Computed values

- Cs3 H5 Mg1 (I4/mcm): r2SCAN meta-GGA r.m.s. amplitude of thermal vibration of Cs along the c-axis at T = 298 K 0.183 angstrom, u_rms,⊥c(Cs, 298 K) 0.177 angstrom, r.m.s. amplitude of thermal vibration of Mg along the c-axis at T = 298 K 0.141 angstrom, u_rms,⊥c(Mg, 298 K) 0.161 angstrom, r.m.s. amplitude of thermal vibration of H along the c-axis at T = 298 K 0.242 angstrom, u_rms,⊥c(H, 298 K) 0.246 angstrom
- Al1 B1 S3 (Cmc2_1), at 600 K: r2SCAN+rVV10 phonon frequency below which 50% of the heat is carried 82 1/cm, phonon frequency below which 90% of the heat is carried 225 1/cm